{"compound": "YCu3Zn2", "space_group": "Cmmm", "method": "r2SCAN meta-GGA", "400–700 nm absorption cross section per volume of a sphere in water in the small-particle limit [μm²/μm³]": 32, "700–1350 nm absorption cross section per volume of a sphere in water in the small-particle limit [μm²/μm³]": 3.0}
{"compound": "Sc3CoAl3Sn2", "space_group": "P-62m", "method": "r2SCAN meta-GGA", "400–700 nm absorption cross section per volume of a sphere in water in the small-particle limit [μm²/μm³]": 11, "700–1350 nm absorption cross section per volume of a sphere in water in the small-particle limit [μm²/μm³]": 3.9}
{"compound": "TiTa2W8", "space_group": "C2/m", "method": "r2SCAN meta-GGA", "400–700 nm absorption cross section per volume of a sphere in water in the small-particle limit [μm²/μm³]": 12, "700–1350 nm absorption cross section per volume of a sphere in water in the small-particle limit [μm²/μm³]": 4.3}
{"compound": "SrLa2Zn6", "space_group": "P6/mmm", "method": "r2SCAN meta-GGA", "400–700 nm absorption cross section per volume of a sphere in water in the small-particle limit [μm²/μm³]": 31, "700–1350 nm absorption cross section per volume of a sphere in water in the small-particle limit [μm²/μm³]": 4.9}
{"compound": "MgTaPt2", "space_group": "Pmm2", "method": "r2SCAN meta-GGA", "400–700 nm absorption cross section per volume of a sphere in water in the small-particle limit [μm²/μm³]": 18, "700–1350 nm absorption cross section per volume of a sphere in water in the small-particle limit [μm²/μm³]": 5.5}
{"compound": "Y3InN", "space_group": "Pm-3m", "method": "r2SCAN meta-GGA", "400–700 nm absorption cross section per volume of a sphere in water in the small-particle limit [μm²/μm³]": 16, "700–1350 nm absorption cross section per volume of a sphere in water in the small-particle limit [μm²/μm³]": 2.0}
{"compound": "V3Ag", "space_group": "Cmmm", "method": "r2SCAN meta-GGA", "400–700 nm absorption cross section per volume of a sphere in water in the small-particle limit [μm²/μm³]": 13, "700–1350 nm absorption cross section per volume of a sphere in water in the small-particle limit [μm²/μm³]": 3.9}
{"compound": "Hf2GeC", "space_group": "P63/mmc", "method": "r2SCAN meta-GGA", "400–700 nm absorption cross section per volume of a sphere in water in the small-particle limit [μm²/μm³]": 13, "700–1350 nm absorption cross section per volume of a sphere in water in the small-particle limit [μm²/μm³]": 7.0}